Simulation summary

Q: What does r²SCAN give for InNa4Br5 (I4/m)?
A: The reciprocal of the direction-averaged inverse hole effective mass is 0.532 m_0.

Q: What does optB88-vdW give for Tl2CaI4 (C2/m)?
A: The reciprocal of the direction-averaged inverse hole effective mass is 0.503 m_0.

Q: What does TASK give for Na2TeI6 (R-3) (remark: doubtful)?
A: The reciprocal of the direction-averaged inverse hole effective mass is 2.357 m_0.

Task: estimate the SOGGA result for MgTa2Se2S2 (Pnnm) (remark: doubtful: the gap is so narrow that the bands may be inverted).
Answer: reciprocal of the direction-averaged inverse hole effective mass 0.626 m_0

Q: What does GGA-PBEsol give for SnRhZrLi (F-43m)?
A: The reciprocal of the direction-averaged inverse hole effective mass is 0.941 m_0, the arithmetic mean of the Voigt and Reuss shear moduli is 72.61 GPa, the Young's modulus (Voigt–Reuss–Hill average) is 185.2 GPa, the elastic stiffness constant C11 is 202.1 GPa and the elastic stiffness constant C12 is 105.0 GPa.

Task: estimate the PBEsol+U result for Cu2BeGeS4 (C2).
Answer: reciprocal of the direction-averaged inverse hole effective mass 0.437 m_0

Task: estimate the GGA-PBEsol result for VGe3O8 (Immm) (remark: doubtful).
Answer: reciprocal of the direction-averaged inverse hole effective mass 2.115 m_0

Q: What does LDA give for Sn2Zn2SiGeO10 (C2) (remark: doubtful)?
A: The reciprocal of the direction-averaged inverse hole effective mass is 2.140 m_0.

Q: What does r²SCAN give for CdAg2SiS2Te2 (Fmm2)?
A: The reciprocal of the direction-averaged inverse hole effective mass is 0.502 m_0.

Q: What does r²SCAN give for Sc2YH3I6 (Cm)?
A: The reciprocal of the direction-averaged inverse hole effective mass is 1.239 m_0.

Task: estimate the GLLB-SC result for ZrHf2S3Se3 (R3).
Answer: reciprocal of the direction-averaged inverse hole effective mass 0.359 m_0

Task: estimate the LDA result for Pb4O2SBr2 (C2/m).
Answer: reciprocal of the direction-averaged inverse hole effective mass 1.388 m_0

Q: What does TASK give for AsSCl (P3m1)?
A: The reciprocal of the direction-averaged inverse hole effective mass is 1.212 m_0.

Q: What does GGA-PBEsol give for In2SrGe2O8 (P-3) (remark: doubtful)?
A: The reciprocal of the direction-averaged inverse hole effective mass is 6.499 m_0.

Q: What does GAM give for Cu3CaSi2Ge2O12 (C2/m) (remark: doubtful)?
A: The reciprocal of the direction-averaged inverse hole effective mass is 4.042 m_0.

Task: estimate the r²SCAN result for Sn2PbTeO4Br2 (Amm2).
Answer: reciprocal of the direction-averaged inverse hole effective mass 1.310 m_0

Task: estimate the GGA-PBEsol result for AuRb3I2 (I4/mmm).
Answer: reciprocal of the direction-averaged inverse hole effective mass 1.805 m_0, arithmetic mean of the Voigt and Reuss shear moduli 5.17 GPa, Young's modulus (Voigt–Reuss–Hill average) 13.39 GPa, elastic stiffness constant C11 17.70 GPa and elastic stiffness constant C12 12.48 GPa

Task: estimate the GGA-PBEsol result for Ga3Al2P4Sb (Imm2) (remark: doubtful).
Answer: reciprocal of the direction-averaged inverse hole effective mass 0.371 m_0

Q: What does TPSS give for PdKCsH2 (I4mm)?
A: The reciprocal of the direction-averaged inverse hole effective mass is 1.617 m_0.

Q: What does r2SCAN+D3(BJ) give for La4H3FCl8 (Imm2) (remark: doubtful)?
A: The reciprocal of the direction-averaged inverse hole effective mass is 4.180 m_0.

Q: What does LDA give for a 2D slab of Sb2S3 (P21/m) (layer count 2)?
A: The reciprocal of the direction-averaged inverse hole effective mass is 1.206 m_0.

Q: What does rVV10 give for a 2D slab of SnH2F2 (P21) (1 monolayer)?
A: The reciprocal of the direction-averaged inverse hole effective mass is 2.282 m_0.

Task: estimate the rev-vdW-DF2 result for Hg4TeSO8 (P2).
Answer: reciprocal of the direction-averaged inverse hole effective mass 0.570 m_0 and formation energy referenced to the P2/c phases of Hg2SO4 and Hg2TeO4 7.078 meV atom⁻¹

Q: What does r²SCAN give for CsBrCl2 (P63/mmc) (remark: doubtful)?
A: The reciprocal of the direction-averaged inverse hole effective mass is 2.329 m_0.

Q: What does r2SCAN+rVV10 give for LaMnSbO6 (P312)?
A: The reciprocal of the direction-averaged inverse hole effective mass is 2.790 m_0 and the maximum spin magnetic moment on a single atom is 2.814 μ_B.

Q: What does r2SCAN+D4 give for Zn2MgF6 (P-31m)?
A: The reciprocal of the direction-averaged inverse hole effective mass is 2.223 m_0.

Q: What does r2SCAN+D3(BJ) give for a 2D slab of Ga2TeS (P-3m1) (1 monolayer)?
A: The reciprocal of the direction-averaged inverse hole effective mass is 0.187 m_0.

Q: What does PBEsol+D3(BJ) give for MgSb2F8 (C2/m) (remark: doubtful)?
A: The reciprocal of the direction-averaged inverse hole effective mass is 3.106 m_0.

Q: What does SG4 give for GaNa3H6 (Fm-3m)?
A: The reciprocal of the direction-averaged inverse hole effective mass is 0.774 m_0, the arithmetic mean of the Voigt and Reuss shear moduli is 8.22 GPa, the Young's modulus (Voigt–Reuss–Hill average) is 22.64 GPa, the elastic stiffness constant C11 is 44.29 GPa, the elastic stiffness constant C12 is 23.74 GPa and the elastic stiffness constant C44 is 7.08 GPa.

Task: estimate the r²SCAN result for KRb4H5 (R-3m) (remark: doubtful).
Answer: reciprocal of the direction-averaged inverse hole effective mass 1.024 m_0

Q: What does LDA give for Ba4Si2Te7S (Pm)?
A: The reciprocal of the direction-averaged inverse hole effective mass is 0.935 m_0.

Q: What does GGA-PBEsol give for α-LaS2 (P21/c)?
A: The reciprocal of the direction-averaged inverse hole effective mass is 0.431 m_0.